With GGA-PBEsol, we obtain for a Pt-vacancy complex (V(Ni)–Pt(Ni)) in nickel (Ni) (Fm3̄m, cubic) (most stable configuration on the diffusion path) a local moment on the solute of 0.3 μB and a change in the total moment from the defect of -0.6 μB.

Calculations on V_O in a TiN(001)/a-HfO₂/TiN(001) stack (amorphous HfO₂ region, 4.3 Å away from the last atomic plane of the electrode at interface 2, bonded to 3×Hf, 8.6×10¹³ cm⁻²) with HSE (remark: one site in one model; not checked against measurements) yield a formation energy at the electrode's Fermi level (against O2 molecules) of 6.39 eV, a scavenging energy to move this site's O into the electrode (negative if favourable) (between the electrode's inner atoms) of 8.05 eV, a scavenging energy to move this site's O into the electrode (negative if favourable) (in a vacancy of N that the electrode already has) of 2.36 eV and an energy to move this site's O to the nearer interface (negative if favourable) of 1.91 eV.